Calculated properties

| Compound | Space group | Case | Method | Result |
|---|---|---|---|---|
| Y6GeTe3Se2 | C2/m | - | DFT-PBEsol | D(E) averaged from about 0.4 eV below to about 0.4 eV above EF 0.400 states/eV per atom |
| Ti2AlO | P63/mmc | neutral Ti vacancy, 32-atom cell | DFT-r2SCAN | D(E) averaged from about 0.4 eV below to about 0.4 eV above EF 0.569 states/eV per atom |
| V3Co | Pm-3n | - | r2SCAN-L | D(E) averaged from about 0.4 eV below to about 0.4 eV above EF 1.023 states/eV per atom |
| Au5Ag | Amm2 | - | OFR2 | D(E) averaged from about 0.4 eV below to about 0.4 eV above EF 0.305 states/eV per atom |
| Ca2ScRh7P3 | I-4m2 | - | MS-B86bl | D(E) averaged from about 0.4 eV below to about 0.4 eV above EF 0.592 states/eV per atom |
| Zr4NiCu | P4/mcc | - | DFT-PBEsol | D(E) averaged from about 0.4 eV below to about 0.4 eV above EF 1.162 states/eV per atom; Voigt–Reuss–Hill shear modulus 23.80 GPa; E_VRH 67.09 GPa; C11 167.8 GPa; C12 112.7 GPa; C13 97.68 GPa |
| HfOsP | P31m | neutral Os vacancy (V(Os)), supercell of 27 atoms | DFT (LDA) | D(E) averaged from about 0.4 eV below to about 0.4 eV above EF 0.431 states/eV per atom |
| NbWS4 | P1 | neutral W-on-Nb antisite, 36-atom cell | SG4 | D(E) averaged from about 0.4 eV below to about 0.4 eV above EF 0.387 states/eV per atom |